The (110) surface plane of CsAlSe2 (cesium aluminum selenide) (No. 40) (thickness t = 11.0 Å) was studied in HSE06 (remark: doubtful: the cells may differ in a second way, such as a distortion that only some of them made, so their differences needn't come from the stated change), where its ionisation energy equals 5.72 eV.
Within r2SCAN, the (100) surface plane of Pb2SeTe (No. 129) (thickness t = 8.9 Å) is found to have an ionisation energy of 4.73 eV.